KBiClF7 (space group C2/m)
functional: r2SCAN meta-GGA
E_f: -1.98 eV/atom

MoO2 (space group Imm2)
functional: GGA-PBEsol
E_f: -1.86 eV/atom
measured: MoO2 (P21/c): formation enthalpy = -588.9 kJ/mol (298 K)

Cs₂PbHgF₆ (space group R-3)
functional: r²SCAN+rVV10
E_f: -2.49 eV/atom

La₂RuSbSe (space group P4/nmm)
functional: GGA-PBE
E_f: -1.19 eV/atom

HfTaMn4 (space group F-43m)
functional: r2SCAN meta-GGA
E_f: -0.09 eV/atom

KCo₂O₃ (space group Cc)
functional: r²SCAN+U
E_f: -1.35 eV/atom

VTc₂Rh (space group Cmcm)
functional: r2SCAN meta-GGA
E_f: -0.18 eV/atom

V₂Fe₄AlSi (space group R-3m), without spin polarization
functional: r2SCAN meta-GGA
E_f: -0.27 eV/atom

LuBiSe3 (space group R3m)
functional: r²SCAN+rVV10
E_f: -1.23 eV/atom

BeCl₂ (space group I-43m)
functional: r²SCAN0
E_f: -1.66 eV/atom
measured: BeCl2 (phase not stated): formation enthalpy = -122 kcal/mol

Rb₃BP₂ (space group C2/c)
functional: HSEsol
E_f: -0.41 eV/atom

Si2H5Cl3 (space group P21)
functional: r²SCAN+D4
E_f: -0.57 eV/atom